First-principles data

Q: What does r2SCAN+rVV10 give for a 6-atom Au cluster on bare ZrN(100) (lowest heaped or upright form) (remark: the program warned about an electronic state)?
A: The shortest Au-Au bond length in the cluster is 2.78 angstrom, the minimum distance to surface Zr atoms is 2.74 angstrom, the overall charge state of the cluster from Bader charge analysis is -3.17 e, the cluster-projected net spin moment, Hirshfeld scheme is 0.0 μB and the E_adh (vs. isolated cluster at its as-adsorbed geometry, positive if bound) is 11.18 eV.

Q: What does r²SCAN give for Si substituting for Cu at the coincidence interface of Al-terminated θ-CuAl2(001) with O-terminated α-quartz SiO2(0001) (area per solute 1.08 nm², supercell with 3:5 surface cells, rotation angle 15°, in-plane strains in SiO2 of 3.5% and -0.4%) (remark: this method missed its lab check; an idealized interface, with no sites tried inside the SiO2; the partner has distorted; the conductor would break within itself first; the fracture surfaces are metastable; the bare oxygen-rich face may have a lower form)?
A: The change in ideal work of separation per segregant atom, Rice-Wang thermodynamic model, segregant on the CuAl2 fracture surface (negative if embrittling) is 0.12 eV and the solute-induced change in the work of separation per unit area, with the solute left on the CuAl2 fracture surface is 0.02 J/m².

Task: estimate the HSE06 on r2SCAN geometries result for an O atom (bonded to 1 In, 1 Ga and 2 Zn; 2.90 Å from the defect) at an O vacancy holding one H (charge -1; as H on metal; the missing O was bonded to 1 Ga and 3 Zn; nearest metals Zn at 2.0 Å, Ga at 2.2 Å, Zn at 2.5 Å, Zn at 2.5 Å and Zn at 2.7 Å) in reduced-density amorphous InGaZnO4 (ρ = 5.53 g cm⁻³) (remark: such values missed their lab check; a learned potential made the glass; it may ionize in a larger cell; metals trap two of the electrons, and in HSE06 such forms are almost never as stable as charge +1).
Answer: ¹⁷O C_Q -2.44 MHz

Q: What does HSE06 give for the Co_Al defect in wurtzite aluminium nitride (P63mc, No. 186) (q = -1, 3 unpaired spins)?
A: The Co-N bond length (3 nearest N atoms) is 2.00 angstrom, the Co–N stretching force constant for the 3 nearest N neighbors is 6.5 eV/Å², the d(Co–N) for the 4th nearest N atom is 2.03 angstrom and the k_stretch(Co–N) for the 4th nearest N is 5.5 eV/Å².

Q: What does ωB97M-V with measured sublimation enthalpies give for the reaction Ru(Me-amd)2(CO)2(g) → Ru(s) + 1/2 C2H4(g) + 4 HCN(g) + 2 CO(g) + 3 CH4(g) (Me-amd: N,N'-dimethylacetamidinate) (remark: this method missed its lab check)?
A: The ΔH_r at 298 K is 3.79 eV.

Task: estimate the r²SCAN result for interstitial H near the interface of amorphous Al2O3 on amorphous InGa3Zn2O8 (6.4 Å into the amorphous InGa3Zn2O8 from interface 1, bonded to 1 O at charge +1, bonded to 2 Zn at charge -1, Fermi level at the VBM of amorphous InGa3Zn2O8, against H2 molecules) (remark: one site in one model; not checked against measurements).
Answer: formation energy (q = +1) -2.45 eV and formation energy (q = -1) 2.66 eV

Task: estimate the scalar-relativistic r2SCAN result for a pair of neutral Fe and Y atoms in vacuum (lowest of the calculated electronic states).
Answer: energy of the HOMO with the atoms 1.2 Å apart -2.89 eV, energy of the HOMO with the atoms 1.3 Å apart -2.95 eV, energy of the HOMO with the atoms 1.4 Å apart -3.05 eV, energy of the HOMO with the atoms 1.5 Å apart -3.20 eV, energy of the HOMO with the atoms 1.6 Å apart -3.23 eV and energy of the HOMO with the atoms 1.8 Å apart -3.64 eV

Task: estimate the PBEsol on HSE06 geometries result for Cr on Si's site in α-quartz SiO2 (P3221) (charge +1, spin 1/2, about C2 symmetry, nucleus: Si with 4 O at 1.59 to 1.67 Å, 3.17 Å from the atom with the most spin, mean of 2 alike).
Answer: atomic spin population (Voronoi partitioning) 0.004 electrons